First-principles data

Ag1 Al1 Ni1 Pt1 (space group Pmmm) by SCAN (remark: doubtful: it includes the strain energy of another functional's geometry) → ΔE_f -0.48 eV atom⁻¹
S1 Se2 Zn3 (space group P3m1) by PBE → ΔE_f -0.73 eV atom⁻¹
Cu1 Ni1 Rh2 (space group Cm) by PBEsol → ΔE_f 0.10 eV atom⁻¹
O2 Ti1 (space group Pnma) by SevenNet-l3i5 (machine-learned potential) → ΔE_f -3.04 eV atom⁻¹; vs expt.: O2 Ti1 (rutile, P42/mnm): formation enthalpy -912 kJ/mol (298 K)
Cr3Fe3C (space group Fd-3m) by PBE → ΔE_f 0.07 eV atom⁻¹
Co1 F4 Mg1 (space group Cmmm) by PBEsol → ΔE_f -2.60 eV atom⁻¹
cubic perovskite MgTiO3 by MACE-MPA-0+D3(BJ) (machine-learned potential) → ΔE_f -2.70 eV atom⁻¹; vs expt.: MgTiO3 (R-3): formation enthalpy -1576.2 kJ/mol
Ba1 Pt4 Ti1 (space group F-43m) by PBEsol → ΔE_f -0.34 eV atom⁻¹
BaPb2Bi2 (space group P-3m1) by PBE+D3(BJ) → ΔE_f -0.31 eV atom⁻¹
P1 Sn1 Sr1 (space group P-6m2) by PBE → ΔE_f -0.50 eV atom⁻¹
GeSi5N8 (space group Pm) by revPBE (remark: doubtful: it includes the strain energy of another functional's geometry) → ΔE_f -0.77 eV atom⁻¹
Al1 Mo1 N1 (space group P4/nmm) by optB86b-vdW (remark: doubtful: it includes the strain energy of another functional's geometry) → ΔE_f -0.26 eV atom⁻¹
FeNbTe4 (space group Pm) by LDA (remark: doubtful: it includes the strain energy of another functional's geometry) → ΔE_f -0.25 eV atom⁻¹
Ga1 In1 Sb2 (space group P3m1) by r2SCAN (remark: doubtful: it includes the strain energy of another functional's geometry) → ΔE_f -0.21 eV atom⁻¹
F6 Fe1 In1 Rb2 (space group Fm-3m) by PBE+U → ΔE_f -2.70 eV atom⁻¹
Ag1 In2 Ni3 (space group P-6m2) by RPBE → ΔE_f -0.04 eV atom⁻¹
LuAg2In (space group Fm-3m) by RPBE → ΔE_f -0.29 eV atom⁻¹
Ge1 O7 Sc2 Si1 (space group Cm) by PBE (remark: doubtful: it includes the strain energy of another functional's geometry) → ΔE_f -2.83 eV atom⁻¹
Ag1 Co2 Ir1 (space group P4/mmm) by PBE (remark: doubtful: it includes the strain energy of another functional's geometry) → ΔE_f 0.40 eV atom⁻¹
Ba2 La1 Nb1 Se6 (space group C2/m) by SevenNet-l3i5 (machine-learned potential) → ΔE_f -1.54 eV atom⁻¹
Al3 N8 P3 (space group P-6) by PBEsol (remark: doubtful: it includes the strain energy of another functional's geometry) → ΔE_f -0.85 eV atom⁻¹
In4AlP5 (space group R3m) by PBEsol → ΔE_f -0.26 eV atom⁻¹
NaGaSe2 (space group I-42d) by r2SCAN (remark: doubtful: it includes the strain energy of another functional's geometry) → ΔE_f -1.02 eV atom⁻¹
Al3B3N4P2 (space group P3m1) by rev-vdW-DF2 → ΔE_f -0.21 eV atom⁻¹